First-principles data

Within GFN1-xTB (tight binding), SnGe2Si2 [No. 8] is found to have a θD^el of 312.1 K.

Within HSE06@PBE, ZrS2 [No. 29] (+1.5% strain along the [100] axis, no transverse cell relaxation) is found to have a computed direct band gap of 2.255 eV.

Within DFT (PBE), Pb2ZrNbO6 [No. 123] is found to have a ΔHf of -2.3 eV per atom.

Ga2PSb [No. 115] was studied in DFT (PBEsol), where its elastic stiffness constant C44 equals 47.54 GPa, its isotropic Poisson ratio (VRH) equals 0.249, its Vickers hardness HV from an empirical formula equals 5.868 GPa, its longitudinal sound speed in the polycrystalline material equals 4.806 km s⁻¹, its shear sound speed (polycrystalline) equals 2.777 km s⁻¹ and its θD^el equals 317.9 K.

A two-dimensional crystal of WAsBr was studied in BLYP (remark: doubtful), where its conduction band minimum below the vacuum level equals 4.8 eV.

Pb2ZrTiO6 [Pmm2] (-2.25% biaxial strain in the (001) plane, other dimensions held) was studied in SevenNet-0 (machine-learned potential), where its strain energy per atom equals 12.35 meV atom⁻¹ and its average in-plane stress (tensile positive) equals -6.384 GPa.

Ti3YN [Pm-3m] was studied in r2SCAN meta-GGA, where its electronic density of states near the Fermi level (within about 0.2 eV) equals 1.102 states/eV per atom.

Within SevenNet-l3i5 (machine-learned potential), La2MnFeSi2 [No. 115] is found to have a bulk modulus K of 61 GPa.